When Fe on Al's site in GaAlSb2 (space group P-4m2) (an ordered alloy) is calculated with DD-RSH-CAM, the shortest Fe–Sb bond length, q = 0 is 2.67 angstrom, the iron displacement from the lattice site in the 0 charge state is 0.01 angstrom, the shortest Fe–Sb bond length, q = -1 is 2.68 angstrom and the iron displacement from the lattice site in the -1 charge state is 0.02 angstrom.